First-principles data

Formula  Space group  Functional  Remark  Result
Ge$_{3}$S$_{4}$Te$_{2}$  P$\bar{3}$m1  HSE06  -  computed band gap 0.0 eV
ScCoNi$_{2}$B$_{2}$  Cccm  MACE-MPA-0 (machine-learned potential)  doubtful: the cell and its end members may not have kept one structure  energy of mixing from ScCo3B2 and ScNi3B2 in the P6/mmm structure -7.895 meV/atom